Simulation summary

With HSE06@PBE, we obtain for a sheet of BiSbSeTe2 (space group Pm) (1 layer) (remark: doubtful) an E<sub>vac</sub> − E<sub>VBM</sub> of 5.23 eV.
With GGA-PBE, we obtain for the (11-20) surface of AlBN2 (space group P3m1) (10.0 Å film) an E<sub>vac</sub> − E<sub>VBM</sub> of 4.98 eV.
With HSE06@PBE, we obtain for hexagonal germanium dioxide(0001) surface (5.7 Å film) an E<sub>vac</sub> − E<sub>VBM</sub> of 9.47 eV.
Calculations on the (100) surface of Ga2NP (space group Pmn21) (5.2 Å film) with GGA-PBEsol yield an E<sub>vac</sub> − E<sub>VBM</sub> of 5.63 eV.